- tetragonal ScHf2InC (P4/mmm): r2SCAN principal EFG component Vzz at the C site 0.58 ×10²¹ V/m², electric field gradient asymmetry η at the carbon nucleus 0.00
- trigonal CaInIrO6 (P-31c): r2SCAN principal EFG component Vzz at the Ca site 0.63 ×10²¹ V/m², electric field gradient asymmetry η at the calcium nucleus 0.00, absolute value of eQV_zz/h at the calcium nucleus 0.624 MHz, highest nuclear quadrupole resonance frequency of calcium 0.134 MHz, principal EFG component Vzz at the In site 6.22 ×10²¹ V/m², electric field gradient asymmetry η at the indium nucleus 0.00
- rhombohedral CaMo6Se8 (R-3): r2SCAN principal EFG component Vzz at the Ca site -3.09 ×10²¹ V/m², electric field gradient asymmetry η at the calcium nucleus 0.00, absolute value of eQV_zz/h at the calcium nucleus 3.05 MHz, highest nuclear quadrupole resonance frequency of calcium 0.653 MHz, principal EFG component Vzz at the Mo site -2.98 ×10²¹ V/m², electric field gradient asymmetry η at the molybdenum nucleus 0.73
- tetragonal Y2CrAgC (P4/mmm): r2SCAN principal EFG component Vzz at the Ag site 5.59 ×10²¹ V/m², electric field gradient asymmetry η at the silver nucleus 0.00, principal EFG component Vzz at the C site -2.75 ×10²¹ V/m², electric field gradient asymmetry η at the carbon nucleus 0.00
- orthorhombic GdNiAl2 (Cmcm): r2SCAN principal EFG component Vzz at the Gd site -14.6 ×10²¹ V/m², electric field gradient asymmetry η at the gadolinium nucleus 0.95, absolute value of eQV_zz/h at the gadolinium nucleus 450 MHz, highest nuclear quadrupole resonance frequency of gadolinium 256 MHz, principal EFG component Vzz at the Ni site 2.42 ×10²¹ V/m², electric field gradient asymmetry η at the nickel nucleus 0.97
- NaPbF3 (R3c): r2SCAN principal EFG component Vzz at the Na site 0.63 ×10²¹ V/m², electric field gradient asymmetry η at the sodium nucleus 0.00, absolute value of eQV_zz/h at the sodium nucleus 1.57 MHz, highest nuclear quadrupole resonance frequency of sodium 0.787 MHz, principal EFG component Vzz at the Pb site -12.7 ×10²¹ V/m², electric field gradient asymmetry η at the lead nucleus 0.00
- orthorhombic CaLa3Ag2 (Pmc2_1): r2SCAN principal EFG component Vzz at the Ca site -0.39 ×10²¹ V/m², electric field gradient asymmetry η at the calcium nucleus 0.90, absolute value of eQV_zz/h at the calcium nucleus 0.387 MHz, highest nuclear quadrupole resonance frequency of calcium 0.076 MHz
- AgCuZrSe3 (Cmcm): r2SCAN principal EFG component Vzz at the Ag site -1.84 ×10²¹ V/m², electric field gradient asymmetry η at the silver nucleus 0.87, principal EFG component Vzz at the Cu site -0.46 ×10²¹ V/m², electric field gradient asymmetry η at the copper nucleus 0.78, absolute value of eQV_zz/h at the copper nucleus 2.46 MHz, highest nuclear quadrupole resonance frequency of copper 1.35 MHz
- trigonal MnSnVF6 (P-31c): r²SCAN+U principal EFG component Vzz at the V site 0.44 ×10²¹ V/m², electric field gradient asymmetry η at the vanadium nucleus 0.00, absolute value of eQV_zz/h at the vanadium nucleus 0.559 MHz, highest nuclear quadrupole resonance frequency of vanadium 0.120 MHz, principal EFG component Vzz at the F site -5.44 ×10²¹ V/m², electric field gradient asymmetry η at the fluorine nucleus 0.36
- monoclinic Li4YOsO6 (C2): r2SCAN principal EFG component Vzz at the Y site 5.99 ×10²¹ V/m², electric field gradient asymmetry η at the yttrium nucleus 0.12
- tetragonal CaPdAgGe2 (I-4m2): r2SCAN principal EFG component Vzz at the Ca site 0.10 ×10²¹ V/m², electric field gradient asymmetry η at the calcium nucleus 0.00, absolute value of eQV_zz/h at the calcium nucleus 0.099 MHz, highest nuclear quadrupole resonance frequency of calcium 0.021 MHz, principal EFG component Vzz at the Pd site 1.58 ×10²¹ V/m², electric field gradient asymmetry η at the palladium nucleus 0.00
- LiCr(PO4)F (P-1): r²SCAN+U principal EFG component Vzz at the Li site 0.116 ×10²¹ V/m², electric field gradient asymmetry η at the lithium nucleus 0.84, absolute value of eQV_zz/h at the lithium nucleus 0.112 MHz, highest nuclear quadrupole resonance frequency of lithium 0.062 MHz, principal EFG component Vzz at the P site -1.38 ×10²¹ V/m², electric field gradient asymmetry η at the phosphorus nucleus 0.44
- rhombohedral Sr3Pd8In (R3m): r2SCAN principal EFG component Vzz at the In site -0.63 ×10²¹ V/m², electric field gradient asymmetry η at the indium nucleus 0.00, absolute value of eQV_zz/h at the indium nucleus 11.8 MHz, highest nuclear quadrupole resonance frequency of indium 1.97 MHz
- orthorhombic W3FeB3 (Cmcm): r2SCAN principal EFG component Vzz at the Fe site -2.35 ×10²¹ V/m², electric field gradient asymmetry η at the iron nucleus 0.75
- monoclinic La2Sc3Si4 (P2_1/c): r2SCAN principal EFG component Vzz at the La site 10.3 ×10²¹ V/m², electric field gradient asymmetry η at the lanthanum nucleus 0.55, absolute value of eQV_zz/h at the lanthanum nucleus 51.2 MHz, highest nuclear quadrupole resonance frequency of lanthanum 10.6 MHz
- monoclinic Ca2Ru2Ge2C (C2/m): r2SCAN principal EFG component Vzz at the C site -3.47 ×10²¹ V/m², electric field gradient asymmetry η at the carbon nucleus 0.43
- rhombohedral AgSb3 (R-3m): r²SCAN+rVV10 principal EFG component Vzz at the Ag site 0.97 ×10²¹ V/m², electric field gradient asymmetry η at the silver nucleus 0.00
- Li4MnU3Se8 (R-3m): r2SCAN principal EFG component Vzz at the Mn site 0.21 ×10²¹ V/m², electric field gradient asymmetry η at the manganese nucleus 0.00, absolute value of eQV_zz/h at the manganese nucleus 1.64 MHz, highest nuclear quadrupole resonance frequency of manganese 0.491 MHz
- rhombohedral SrRhGa2 (R-3m): r2SCAN principal EFG component Vzz at the Sr site -2.92 ×10²¹ V/m², electric field gradient asymmetry η at the strontium nucleus 0.00, absolute value of eQV_zz/h at the strontium nucleus 21.5 MHz, highest nuclear quadrupole resonance frequency of strontium 3.59 MHz, principal EFG component Vzz at the Rh site 5.54 ×10²¹ V/m², electric field gradient asymmetry η at the rhodium nucleus 0.00
- trigonal YMgPd2Ga2 (P-3m1): r2SCAN principal EFG component Vzz at the Y site -3.35 ×10²¹ V/m², electric field gradient asymmetry η at the yttrium nucleus 0.00, principal EFG component Vzz at the Mg site 0.25 ×10²¹ V/m², electric field gradient asymmetry η at the magnesium nucleus 0.00, absolute value of eQV_zz/h at the magnesium nucleus 1.19 MHz, highest nuclear quadrupole resonance frequency of magnesium 0.356 MHz
- M′-NdTaO4: r2SCAN principal EFG component Vzz at the Ta site -28.3 ×10²¹ V/m², electric field gradient asymmetry η at the tantalum nucleus 0.25, absolute value of eQV_zz/h at the tantalum nucleus 2169 MHz, highest nuclear quadrupole resonance frequency of tantalum 462 MHz
- orthorhombic KCuZnS2 (Cmme): r2SCAN principal EFG component Vzz at the K site 0.31 ×10²¹ V/m², electric field gradient asymmetry η at the potassium nucleus 0.08, absolute value of eQV_zz/h at the potassium nucleus 0.451 MHz, highest nuclear quadrupole resonance frequency of potassium 0.226 MHz, principal EFG component Vzz at the Cu site -11.4 ×10²¹ V/m², electric field gradient asymmetry η at the copper nucleus 0.34
- trigonal Ti3NbGa2 (P-3m1): r2SCAN principal EFG component Vzz at the Nb site 3.98 ×10²¹ V/m², electric field gradient asymmetry η at the niobium nucleus 0.14, absolute value of eQV_zz/h at the niobium nucleus 30.8 MHz, highest nuclear quadrupole resonance frequency of niobium 5.13 MHz, principal EFG component Vzz at the Ga site 2.05 ×10²¹ V/m², electric field gradient asymmetry η at the gallium nucleus 0.02
- monoclinic Pd12Pt5Ag (C2/m): r2SCAN principal EFG component Vzz at the Ag site -0.65 ×10²¹ V/m², electric field gradient asymmetry η at the silver nucleus 0.82
- CaRh2GaSn (P4/nmm): r2SCAN principal EFG component Vzz at the Ca site 0.35 ×10²¹ V/m², electric field gradient asymmetry η at the calcium nucleus 0.00, absolute value of eQV_zz/h at the calcium nucleus 0.342 MHz, highest nuclear quadrupole resonance frequency of calcium 0.073 MHz, principal EFG component Vzz at the Ga site -1.41 ×10²¹ V/m², electric field gradient asymmetry η at the gallium nucleus 0.00
- triclinic Cr(SeO3)F (P-1): r²SCAN+U principal EFG component Vzz at the Cr site 3.64 ×10²¹ V/m², electric field gradient asymmetry η at the chromium nucleus 0.33, absolute value of eQV_zz/h at the chromium nucleus 13.2 MHz, highest nuclear quadrupole resonance frequency of chromium 6.71 MHz, principal EFG component Vzz at the Se site -36.1 ×10²¹ V/m², electric field gradient asymmetry η at the selenium nucleus 0.17
- FeNi2Pt8 (C2/m): r2SCAN principal EFG component Vzz at the Fe site 1.12 ×10²¹ V/m², electric field gradient asymmetry η at the iron nucleus 0.86, principal EFG component Vzz at the Ni site 3.94 ×10²¹ V/m², electric field gradient asymmetry η at the nickel nucleus 0.97, absolute value of eQV_zz/h at the nickel nucleus 15.4 MHz, highest nuclear quadrupole resonance frequency of nickel 8.84 MHz
- tetragonal Hf5Co2Pt (I4/mcm): r2SCAN principal EFG component Vzz at the Co site 5.54 ×10²¹ V/m², electric field gradient asymmetry η at the cobalt nucleus 0.47, absolute value of eQV_zz/h at the cobalt nucleus 56.2 MHz, highest nuclear quadrupole resonance frequency of cobalt 11.8 MHz
- monoclinic AgMgP2O7 (C2): r2SCAN principal EFG component Vzz at the Ag site -11.3 ×10²¹ V/m², electric field gradient asymmetry η at the silver nucleus 0.10, principal EFG component Vzz at the Mg site 1.62 ×10²¹ V/m², electric field gradient asymmetry η at the magnesium nucleus 0.19, absolute value of eQV_zz/h at the magnesium nucleus 7.79 MHz, highest nuclear quadrupole resonance frequency of magnesium 2.32 MHz
- cubic Ta3Al3B (Fd-3m): r2SCAN principal EFG component Vzz at the Ta site -41.5 ×10²¹ V/m², electric field gradient asymmetry η at the tantalum nucleus 0.00, absolute value of eQV_zz/h at the tantalum nucleus 3180 MHz, highest nuclear quadrupole resonance frequency of tantalum 681 MHz, principal EFG component Vzz at the B site -0.41 ×10²¹ V/m², electric field gradient asymmetry η at the boron nucleus 0.00
- orthorhombic BaSn3Sb4 (Pnma): r²SCAN+rVV10 principal EFG component Vzz at the Ba site -0.65 ×10²¹ V/m², electric field gradient asymmetry η at the barium nucleus 0.12, absolute value of eQV_zz/h at the barium nucleus 3.71 MHz, highest nuclear quadrupole resonance frequency of barium 1.86 MHz
- rhombohedral Fr2CaZn3F12 (R-3m): r2SCAN principal EFG component Vzz at the Zn site -0.93 ×10²¹ V/m², electric field gradient asymmetry η at the zinc nucleus 0.07, absolute value of eQV_zz/h at the zinc nucleus 2.74 MHz, highest nuclear quadrupole resonance frequency of zinc 0.821 MHz